DFT results

Crystal	Symmetry	Case	Functional	Remark	Substitution energy [eV]
L12 PdCu$_3$	Pm$\bar{3}$m	iridium incorporated on the palladium sublattice (Ir$_{Pd}$), on 1 of 8 sublattice sites	MACE-MPA-0 (machine-learned potential)	-	0.88
BiNbO4	P-1	Ta substituting for Nb (site 2 of 2), 1 in 4	PBEsol	-	-0.63
MgYRh	P31m	zirconium incorporated on the yttrium sublattice (Zr$_{Y}$), on 1 of 9 sublattice sites	LDA	doubtful: it includes the strain energy of another functional's geometry	0.56
δ′-Ti2N	I41/amd	S substituting for N, 1 in 10	PET-MAD-S 1.6 (machine-learned potential)	-	2.56
GeBiTe$_3$	P$\bar{1}$	arsenic incorporated on the germanium sublattice (As$_{Ge}$), on 1 of 6 sublattice sites	HSE06	doubtful: it includes the strain energy of another functional's geometry	-0.11
Y$_5$Co$_2$Si	Fmmm	hafnium incorporated on the yttrium sublattice (Hf$_{Y}$) (5-fold site), on 1 of 20 sublattice sites	PET-MAD-S 1.6 (machine-learned potential)	-	0.28
Hf2AsP	R3m	Sc substituting for Hf (site 2 of 2), 1 in 26	optB86b-vdW	doubtful: it includes the strain energy of another functional's geometry	-0.35
half-Heusler LuPtSb	-	lead incorporated on the antimony sublattice (Pb$_{Sb}$), on 1 of 8 sublattice sites	r2SCAN	-	0.98
Sc$_6$SbS$_4$	P2$_1$/m	bismuth incorporated on the antimony sublattice (Bi$_{Sb}$), on 1 of 4 sublattice sites	r2SCAN	-	0.70
NbMoS2Se2	-	Te substituting for S (next to 1 Mo and 2 Nb) in a sheet, 1 in 12	PBEsol	-	1.15
NaRhSe$_2$	R$\bar{3}$m	cobalt incorporated on the rhodium sublattice (Co$_{Rh}$), on 1 of 7 sublattice sites	HSE06	doubtful: it includes the strain energy of another functional's geometry	0.73
GeBi$_2$Te$_4$	R$\bar{3}$m	silver incorporated on the germanium sublattice (Ag$_{Ge}$), on 1 of 4 sublattice sites	r2SCAN+rVV10	-	0.21
wurtzite-kesterite copper zinc silicon sulfide	-	silver incorporated on the copper sublattice (Ag$_{Cu}$) (site 2 of 2), on 1 of 8 sublattice sites	r2SCAN	-	0.50
ZrPtSi	P6$_3$mc	nickel incorporated on the platinum sublattice (Ni$_{Pt}$), on 1 of 12 sublattice sites	HSE06	-	0.96
NbCoB$_2$	Pnma	zinc incorporated on the cobalt sublattice (Zn$_{Co}$), on 1 of 8 sublattice sites	HSE06	-	0.98
post-perovskite calcium iridate	-	iron incorporated on the iridium sublattice (Fe$_{Ir}$), on 1 of 6 sublattice sites	HSE06	doubtful: it includes the strain energy of another functional's geometry	-3.39
BaTiO3	Amm2	Te substituting for Ti, 1 in 6	r2SCAN	-	7.83
ZrV$_4$Mo	F$\bar{4}$3m	chromium incorporated on the vanadium sublattice (Cr$_{V}$), on 1 of 16 sublattice sites	optB86b-vdW	doubtful: it includes the strain energy of another functional's geometry	-0.21
stannite Cu2CdSnSe4	I-42m	Si substituting for Se, 1 in 16	HSE06	doubtful: it includes the strain energy of another functional's geometry	3.24
WAl$_5$	P6$_3$22	germanium incorporated on the aluminum sublattice (Ge$_{Al}$) (site 1 of 3), on 1 of 40 sublattice sites	PET-OMat-S (machine-learned potential)	-	0.75
Sb2AsS2	C2/m	Fe substituting for Sb (3-fold site), 1 in 12	MACE-MPA-0+D3(BJ) (machine-learned potential)	-	1.24
hafnium digermanide	C2/c	zirconium incorporated on the hafnium sublattice (Zr$_{Hf}$), on 1 of 10 sublattice sites	r2SCAN	-	-0.45
Ti2CrIr	Fm-3m	Ag substituting for Ir, 1 in 8	PBEsol	-	2.85
zirconium pentatelluride	Cmcm	palladium incorporated on the zirconium sublattice (Pd$_{Zr}$), on 1 of 6 sublattice sites	optB88-vdW	doubtful: it includes the strain energy of another functional's geometry	3.75